| Crystal | Symmetry | Theory | Computed band gap [eV] | measured |
|---|---|---|---|---|
| orthorhombic CsBi₃S₅ | #62 | HSE06 | 1.99 | - |
| orthorhombic RbCuSe | #63 | HSE06 | 2.56 | - |
| Ga2S3 | C2 | r2SCAN+rVV10 | 2.28 | Ga2S3 (Cc): band gap 2.8 eV |
| elpasolite Cs₂NaBiF₆ | - | r²SCAN | 5.56 | - |
| trigonal Sr₂H₃I | #164 | G0W0 with spin-orbit coupling | 4.08 | - |
| tetragonal ZnB₂S₄ | #82 | HSE06 | 3.70 | - |
| LiSr(CO3)F | P-6 | HSE06 | 6.38 | - |
| trigonal Ra₃Ga₃NbSi₂O₁₄ | #150 | an optimally tuned hybrid with spin-orbit coupling | 6.00 | - |
| monoclinic Li₅SbO₅ | #12 | HSE06 | 5.07 | - |
| rhombohedral CaMgP₂Se₆ | #146 | GW (G0W0@r2SCAN) | 3.74 | - |
| tetragonal LiPbSeBr | #129 | HSE06 | 1.49 | - |
| tetragonal LiBeN | #129 | HSE06 | 4.98 | - |
| anglesite (lead(II) sulfate) | - | HSE06 | 5.59 | - |
| cubic Rb₃TeF | #221 | an optimally tuned hybrid with spin-orbit coupling | 3.99 | - |
| AgAuCl2 | C2/m | HSE06 | 2.85 | - |
| Ca2ZnAlGe2 | P-6m2 | PBE | 0.00 | - |
| tetragonal CaYB₄C₄ | #83 | PBEsol | 0.00 | - |
| rhombohedral KTa(PO₄)₂ | #148 | HSE06 | 5.43 | - |
| monoclinic AlSCl | #14 | HSE06 | 5.73 | - |
| Ti4Tc | Cmcm | r²SCAN | 0.00 | - |
| tetragonal ZrTi₃As₂ | #139 | r²SCAN | 0.00 | - |
| monoclinic rubidium lithium molybdate | #7 | r²SCAN | 5.01 | - |
| orthorhombic BaSrCdSb₂ | #36 | HSE06 | 0.93 | - |
| triclinic Bi(BF₄)F₂ | #2 | r2SCAN+rVV10 | 6.18 | - |
| trigonal CsHgBrCl₂ | #154 | r2SCAN+rVV10 | 1.78 | - |
| tetragonal LiBI₄ | #82 | HSE06 | 3.79 | - |
| orthorhombic SrZnSnS₄ | #40 | DD-RSH-CAM with spin-orbit coupling | 4.02 | SrZnSnS4 (orthorhombic, Fdd2): band gap 2.83 eV |
| monoclinic CsLaP₄O₁₂ | #4 | r²SCAN | 6.07 | - |
| Sc2HfSe4 | P21/m | r2SCAN+rVV10 | 0.00 | - |
| CdZn(CO3)2 | R-3 | r²SCAN | 3.96 | - |
| orthorhombic HgSi₂O₄ | #74 | HSE06 | 3.45 | - |
| YRh5 | P6/mmm | r²SCAN | 0.00 | band gap 0 eV (a metal, no gap) |